a Si dangling bond (backed by three Si) with added CH3 near the interface of SiO2 on Si0.75Ge0.25(001) strained to Si (0.8 Å from interface 2 on the Si0.75Ge0.25 side) was studied in r²SCAN (remark: one site in one model; shallow levels aren't counted; a lower structure may be missing; its depth differs with its charge), where its stable charge state for EF from EV to EC in Si0.75Ge0.25 equals 0.00 e.